Calculated properties

| Compound | Symmetry | Method | Result | measured |
|---|---|---|---|---|
| Gd(CN2)F | Cmcm | DFT-r2SCAN | mass per unit volume 5.95 g cm⁻³; ΔE vs. competing phases 10 meV/atom; energy of cohesion 6.24 eV/atom | - |
| Sc2UO6 | P321 | DFT-r2SCAN | average volume per atom 12.8 Å^3/atom | - |
| SrAg12 | I4/mmm | DFT-r2SCAN | ρ(300 K) for 8 nm × 8 nm wire (r2SCAN, SOC-corrected where applicable) 21.9 μΩ cm; Drude relaxation time at 300 K (r2SCAN, with any spin-orbit correction) 17.3 fs; Ziman resistivity ρ_e-ph at T = 77 K (r²SCAN plus SOC correction, if any) 1.66 μΩ cm; r²SCAN intraband plasma frequency with spin-orbit coupling correction, if any 6.10 eV; temperature coefficient of the phonon-limited resistivity at 300 K (r2SCAN, with any spin-orbit correction) 0.342 % per K; maximum-to-minimum directional resistivity ratio from r2SCAN with any spin-orbit coupling correction 1.22 | - |
| TiNb3O6 | R-3 | r2SCAN+U | average volume per atom 13.1 Å^3/atom | - |
| lanthanum platinum borocarbide (LaPt2B2C) | I4/mmm | r2SCAN with the coupling to phonons | r2SCAN Sommerfeld coefficient 9.00 mJ/(mol K²) | - |
| Cd3Zr2O7 | Cmc2_1 | r2SCAN+rVV10 | formation enthalpy -2.51 eV/atom | - |
| Ca2ZrF8 | I-42m | DFT-r2SCAN | net spin moment 0.00 μB per atom | - |
| MgCd2ZnTe4 | I-4 | Boltzmann equation in r2SCAN+rVV10 | off-diagonal fraction κ_OD/κ_L at 300 K (BTE, r2SCAN) 2.00 %; max-to-min anisotropy ratio of the phonon thermal conductivity at 300 K from r²SCAN BTE calculations 1.08; lowest directional κ_L at 300 K (r2SCAN, phonon BTE) 4.38 W m⁻¹ K⁻¹; average phonon linewidth-to-frequency ratio at 300 K from the Boltzmann transport equation with r2SCAN 1.50 %; average κ_lat (r2SCAN+vdW, 300 K) 4.61 W m⁻¹ K⁻¹ | - |
| Gd2W3O12 | Pbcn | r2SCAN+U | mass per unit volume 4.73 g cm⁻³; ΔE vs. competing phases 34 meV/atom | Gd2W3O12 (C2/c): density 7.47 g/cm³ |
| Zn3Ta2O8 | C2/c | r2SCAN0 | net spin moment 0.00 μB per atom | - |
| AlSb | F-43m | Boltzmann equation in r2SCAN+rVV10 | off-diagonal fraction κ_OD/κ_L at 300 K (BTE, r2SCAN) 1.00 %; max-to-min anisotropy ratio of the phonon thermal conductivity at 300 K from r²SCAN BTE calculations 1.00; lowest directional κ_L at 300 K (r2SCAN, phonon BTE) 56.30 W m⁻¹ K⁻¹; average phonon linewidth-to-frequency ratio at 300 K from the Boltzmann transport equation with r2SCAN 0.20 %; direction-averaged lattice contribution to the thermal conductivity at 300 K from Boltzmann transport theory at the r2SCAN level 56.30 W m⁻¹ K⁻¹ | thermal conductivity 0.6 W/(cm K) (298 K, lattice part) |
| TiZn2Ge | P4/mmm | DFT-r2SCAN | λ⟨ω²⟩ (r2SCAN, with any SOC correction) 124 meV²; ω_log 21.4 meV | - |